## tetragonal TiNb2N3 in No. 139
MACE-MPA-0 (machine-learned potential) results
Voigt–Reuss–Hill shear modulus: 111.8 GPa
Young's modulus E in the Hill approximation: 296.5 GPa
elastic tensor component C11: 418.1 GPa
elastic tensor component C12: 287.6 GPa
elastic tensor component C13: 162.7 GPa
elastic tensor component C33: 502.2 GPa